{"compound": "bond-breaking step Al(C2H5)I2* → AlI2* + C2H5* on the Al/Cu-terminated (101) slab of θ-CuAl2", "method": "optB88-vdW//rev-vdW-DF2", "remark": "the same calculation in rev-vdW-DF2 missed its lab check", "ETS − EIS, with the adsorbed reactant as initial state [eV]": 0.64, "transition-state level on the energy profile, with the gas-phase reactant as zero [eV]": -1.23}
{"compound": "the reaction Co(CH2CHCH2)(CO)3* → Co(CH2CHCH2)(CO)2* + CO* on Si-terminated CoSi2(111) precovered with 5.4 CH3 per nm²", "system": "1.49 nm² cell", "method": "harmonic transition-state theory on rev-vdW-DF2", "remark": "this method missed its lab check on clean surfaces' barriers; the surface itself rearranges; any barrier to entering the layer is left out; only an estimate, as no saddle converged; may be too fast, as any rise to the separated fragments isn't counted", "base-10 logarithm of the reaction probability per incident gas molecule at 300 °C, if not blocked by the layer": -1.6}
{"compound": "wurtzite GaN", "space_group": "P6_3mc", "system": "zinc-beryllium pair (Zn(Ga)–Be(i)), charge +1, Cs symmetry, local vibrational mode: the 2nd highest of 7", "method": "RPBE at r²SCAN's lattice", "remark": "may lie within the host's longitudinal optical band", "harmonic wavenumber [cm⁻¹]": 780}
{"compound": "V_O–S complex near the a-SiO2/a-InGaZnO4 interface", "system": "distance from interface 1 into the amorphous SiO2: 0.3 Å", "method": "TASK", "remark": "one site in one model; shallow levels aren't counted; the passivant doesn't stay bonded at the defect; includes a wider rearrangement of the stack; a charge that is stable in HSE06 wasn't tried in r2SCAN; its depth differs with its charge", "energetically favored charge state with the Fermi level at the top of the valence band of amorphous InGaZnO4 [e]": 4, "q(EF = E_CBM), a-InGaZnO4 [e]": 0.00}